[RPBE] V2TaNbO8 (space group Imm2), no spin (remark: doubtful: it includes the strain energy of another functional's geometry): ΔE with respect to the FM-initialized state = 457.2 meV per V atom
[DFT (PBEsol)] VNbO4 (space group #51), nonmagnetic calculation: ΔE with respect to the FM-initialized state = 65.51 meV per V atom
[SCAN] CaVS3 (space group #99), nonmagnetic calculation (remark: doubtful: it includes the strain energy of another functional's geometry): ΔE with respect to the FM-initialized state = 266.9 meV per V atom
[r2SCAN meta-GGA] tetragonal perovskite PbVO3, (001)-layered antiferromagnetic order (remark: doubtful: it includes the strain energy of another functional's geometry): ΔE with respect to the FM-initialized state = 3.67 meV per V atom
[r2SCAN+rVV10] HfZrV2S8 (space group P2/m), no spin (remark: doubtful: it includes the strain energy of another functional's geometry): ΔE with respect to the FM-initialized state = 240.0 meV per V atom
[DFT-LDA] HfVS4 (space group P-6m2), no spin (remark: doubtful: it includes the strain energy of another functional's geometry): ΔE with respect to the FM-initialized state = -6.82 meV per V atom
[r2SCAN+rVV10] NaVPO5 (space group #15), nonmagnetic calculation (remark: doubtful: it includes the strain energy of another functional's geometry): ΔE with respect to the FM-initialized state = 490.5 meV per V atom
[optB86b-vdW] HfNbV2O8 (space group #3), nonmagnetic calculation (remark: doubtful: it includes the strain energy of another functional's geometry): ΔE with respect to the FM-initialized state = 317.5 meV per V atom
[vdW-DF-cx] VTaSe4 (space group #187), (10-10)-layered antiferromagnetic order (remark: doubtful: it includes the strain energy of another functional's geometry): ΔE with respect to the FM-initialized state = 71.52 meV per V atom